Computed values

Formula; Symmetry; System; Functional; D(E) averaged from about 0.4 eV below to about 0.4 eV above E_F [states/eV per atom]; Spin polarization around the Fermi energy [%]; Total spin moment m_s of the cell [μB]; Largest local magnetic moment (spin contribution) [μB]
MnFe2Pt2Ni5 intermetallic; C2/m, #12; neutral vacancy on the platinum sublattice (V_Pt), 30-atom cell; DFT (PBEsol); 0.963; -32.08; 38.8; 3.304
FeAlSi (iron aluminum silicide); I4mm, #107; neutral vacancy on the iron sublattice (V_Fe), 27-atom cell; HISS; 0.146; 55.08; 9.041; 1.750